DFT results

* K6Po2Te (I4/mmm): PBEsol fraction of the positive thermal expansion canceled by negative-Grüneisen modes at 300 K (PBEsol) 1 %
* K2NiF4-type Rb2MgF4 (I4/mmm): PBEsol fraction of the positive thermal expansion canceled by negative-Grüneisen modes at 300 K (PBEsol) 0.0 %